Simulation summary

α-cristobalite SiO2(101) slab with 4.9 single Si–OH groups per square nanometer of surface, reaction O-Ta(NMe2)4* + H2S → O-Ta(NMe2)3(SH)* + HNMe2 (co-reactant's ligand exchange; following O-H* + Ta(NMe2)5 → O-Ta(NMe2)4* + HNMe2; the grafted Ta is bonded to one O of the surface), 1.63 nm² cell
functional: HSE06-D3(BJ)//r2SCAN+rVV10
E_LUMO of the reacted slab vs. vacuum (any gas-phase product removed): -1.41 eV

(100) germanium with a 2×1 dimer reconstruction and every dimer atom singly H-terminated, etch step (*Ge)2Ge(OH)2 + H2O(g) + H2O(g) → (*Ge)Ge(OH)3 + *GeH + H2O(g) (H2O breaking the Ge-Ge back bond, with a second H2O as the proton's relay; once the site has reacted with 1 H2O), 1.28 nm² cell
functional: r2SCAN+rVV10
remark: its k-points omit Γ, so the gap may be too wide
slab LUMO energy vs. vacuum after reaction, with any gas-phase product removed: -3.41 eV